Simulation summary

AM05 predicts that B₄AsP₃ (space group P4̄3m) has a bulk modulus of 161 GPa.
HSE06 predicts that the Hf-Hg-Cu compound HfHgCu₄ (space group F4̄3m) has a bulk modulus of 137 GPa.